MnRb2I6 in #225 was studied in SevenNet-l3i5 (machine-learned potential), where its compression modulus equals 8 GPa.
Within rVV10, CH4N2Te in #14 is found to have a compression modulus of 13 GPa.
Within MACE-MPA-0 (machine-learned potential), Au3Mn2 in #139 is found to have a compression modulus of 114 GPa.
Al5CoRh4 in #123 was studied in PBEsol, where its compression modulus equals 208 GPa.
Ag3Pt4 in #146 was studied in PET-OMAD-S (machine-learned potential), where its compression modulus equals 192 GPa.
Within SevenNet-0 (machine-learned potential), GaSc3 in #221 is found to have a compression modulus of 70 GPa.
TaAu3S3Te in #160 was studied in r2SCAN, where its compression modulus equals 35 GPa.
Within PET-MAD-S 1.6 (machine-learned potential), Ga6NP4As in #156 is found to have a compression modulus of 86 GPa.